Calculated properties

| Compound | Method | Remark | Result |
|---|---|---|---|
| Mo diffusion in bulk Ru | RPBE | the same calculation in r2SCAN missed its lab check | excess energy of Mo on a substitutional site over the most favorable Mo configuration there 0.00 eV; relative energy of the substitutional Mo–vacancy pair on Ru sites, referenced to the most stable Mo state there 2.65 eV |
| Mo diffusion in fcc Rh (bulk) | RPBE | the same calculation in r2SCAN missed its lab check | excess energy of Mo on a substitutional site over the most favorable Mo configuration there 0.00 eV; relative energy of the substitutional Mo–vacancy pair on Rh sites, referenced to the most stable Mo state there 1.63 eV |